{"formula": "WMo3Te8", "sg": "P-6m2", "case": "neutral Te vacancy (site 4 of 4), 36-atom cell, from the pure elements", "xc": "vdW-DF-cx", "remark": "doubtful: it includes the strain energy of another functional's geometry", "formation enthalpy [eV]": 2.53}
{"formula": "Ge2MgY2", "sg": "P4/mbm", "case": "point defect v_{Y}^{×}, 30-atom cell, from the pure elements", "xc": "DFT-PBEsol", "formation enthalpy [eV]": 3.78}
{"formula": "MoS6TaW", "sg": "Cm", "case": "point defect v_{S}^{×} (site 4 of 6), 27-atom cell, from the pure elements", "xc": "optB88-vdW", "remark": "doubtful: it includes the strain energy of another functional's geometry", "formation enthalpy [eV]": 3.24}
{"formula": "Hf3ZrO8", "sg": "P2/m", "case": "neutral Hf vacancy (site 2 of 2), 24-atom cell, from the pure elements", "xc": "RPBE", "remark": "doubtful: it includes the strain energy of another functional's geometry", "formation enthalpy [eV]": 16.39}